| Crystal | Case | Method | Remark | Result |
|---|---|---|---|---|
| fluorine incorporated in place of oxygen in an amorphous Ga-Zn-O network (Ga-to-Zn ratio of 1 to 5) | O site with d(O–Ga) = 1.81 Å and d(O–Zn) = 1.86, 1.92 Å in the defect-free cell, ε_F at CBM, μ = ½E(F2) and ½E(O2) | HISS | a learned potential made the glass; not checked against measurements; one site in one model; the ion has left its site, so it's more like an interstitial near a neutral vacancy | formation energy (charge -1) -0.14 eV |
| single water molecule incorporated molecularly or as two hydroxyl groups in amorphous indium gallium zinc oxide (In:Ga:Zn = 5:1:6) | at a site beside a void where it rests at charge 0 as two hydroxyls, with O bonded to In at 2.18 Å, In at 2.29 Å, In at 2.34 Å, and O bonded to Zn at 1.98 Å, In at 2.18 Å, Fermi level at the conduction band minimum, against water vapour | HISS | a learned potential made the glass; not checked against measurements, and a related check on crystals missed; without dispersion; one site in one model; includes a lasting rearrangement of the glass | formation energy (charge 0) -0.88 eV |
| CH2CHCH2O_ads on ruthenium (0001) | - | r2SCAN+rVV10//rev-vdW-DF2 | the same calculation in rev-vdW-DF2 missed its lab check | formation energy (against CH4(g), H2O(g) and H2(g)) 2.06 eV |
| Ti(C2H5)Cl3 adsorbed on Al-terminated Al3Ti(110) | - | RPBE//rev-vdW-DF2 | the same calculation in rev-vdW-DF2 missed its lab check | formation energy (against Ti(s), CH4(g), HCl(g) and H2(g)) -2.72 eV |